Task: estimate the r²SCAN result for La$_5$Al$_2$Sn$_5$ [C2/m] (remark: metallic, and in good metals electrons carry most of the heat).
Answer: bulk over shear modulus 1.90, longitudinal sound speed 3.92 km/s, transverse sound speed 2.18 km/s, mean sound speed 2.43 km/s, Debye temperature 233 K and minimum lattice thermal conductivity 0.48 W/(m K)